Simulation summary

At the r2SCAN+rVV10 level, Hf(NEtMe)4 adsorbed on α-cristobalite SiO2(101) with 4.9 F per nm² (molecularly adsorbed at 0.61 per nm²) shows a shortest bond from adsorbate Hf to surface F of 2.26 Å, a shortest bond from adsorbate N to surface Si of 1.86 Å, a largest change in Hf-N bond length on adsorption of 0.256 Å, a largest change in C-N bond length on adsorption of 0.040 Å and a largest change in C-H bond length on adsorption of -0.015 Å.